## polar o-phase (Pca21) ZrO$_{2}$ (111) film with 5 layers of metal ions and vacuum on both sides, polar axis c, at -1.5% biaxial strain, bare
r2SCAN+rVV10 results
remark: not checked against measurements
in-plane stress along the cell's 7.07 Å edge (of the equally strained bulk crystal, positive if tensile): -5.73 GPa
in-plane stress perpendicular to the cell's 7.07 Å edge (of the equally strained bulk crystal, positive if tensile): -6.49 GPa
in-plane shear stress magnitude along the cell's 7.07 Å edge (of the equally strained bulk crystal): 0.50 GPa